Computed values

compound; symmetry; case; theory; remark; ²⁵Mg quadrupolar coupling constant C_Q [MHz]; electric field gradient asymmetry parameter; net unpaired spin inside the atomic Voronoi polyhedron [electrons]; site-projected net spin of s character (PAW sphere) [electrons]; N_p↑ − N_p↓ in the atom's PAW sphere [electrons]; d-orbital spin population in the atom's PAW sphere [electrons]
magnesium monoxide (MgO); Fm-3m, no. 225; P dopant on an O site, charge +2, spin 1/2, about C2 symmetry, nucleus: Mg with 5 O at 1.93 to 2.18 Å and 1 P at 2.41 Å, 2.41 Å from the atom with the most spin, mean of 2 alike; HSE06; this charge is never the stable one; -4.02; 0.39; 0.069; 0.004; 0.009; 0.006